| Crystal | Case | Functional | Calculated E<sub>g</sub> (direct) [eV] |
|---|---|---|---|
| MoSSe | sheet, bilayer, 180° twist, S on top of Se | HSE06 | 1.604 |
| GeC | sheet, two layers, parallel, C over a hollow | GFN1-xTB (tight binding) | 2.262 |
| Bi2S3 | sheet, two layers, parallel, S over a deeper S | LDA | 0.711 |
| BiSbTe<sub>3</sub> | sheet, bilayer, parallel stacking, Te above subsurface Te | r²SCAN | 0.609 |